Simulation summary

Within a learned potential (on structures that it relaxed and DFT didn't), HfMn3 in P3m1 (ion: Mn, by: vacancy, directions: 1) is found to have a Mn vacancy migration barrier along the lowest-energy path (machine-learning potential) of 0.69 eV.